We ran DFT (LDA) on wurtzite AlN:Mg,Zr (25 cation% Mg, 25 cation% Zr, substituted as whole cation columns along c) (σ = 0, Al₂₄Mg₁₂Zr₁₂N₄₈ supercell, monodomain) (remark: the same calculation in r2SCAN+rVV10 missed its lab check) and found that its 33 component of the piezoelectric strain tensor d is 30.2 pm/V, its 31 component of the piezoelectric strain tensor d is -10.7 pm/V, its 15 component of the piezoelectric strain tensor d is -2.5 pm/V and its clamped-film piezoelectric coefficient d33,f along c is 16.06 pm/V.
We ran DFT (LDA) on Pca2₁ ZrO₂ with 6.25% Ge on the cation sites (fully relaxed (zero stress), one Zr₃₀Ge₂O₆₄ SQS realization, single ferroelectric domain, Voigt axes 1 ∥ long lattice vector and 3 ∥ P counted from fluorite) (remark: not checked against measurements) and found that its 33 component of the piezoelectric strain tensor d is -3.2 pm/V, its 31 component of the piezoelectric strain tensor d is -2.5 pm/V, its 32 component of the piezoelectric strain tensor d is -3.1 pm/V, its 15 component of the piezoelectric strain tensor d is -3.5 pm/V, its 24 component of the piezoelectric strain tensor d is 13.3 pm/V and its clamped-film piezoelectric coefficient d33,f along c is -5.09 pm/V.